Calculated properties

Si: the Si(001) surface with 3 Ge added, structure 6394f3 by r2SCAN meta-GGA → E_rel (start = 0) -0.40 eV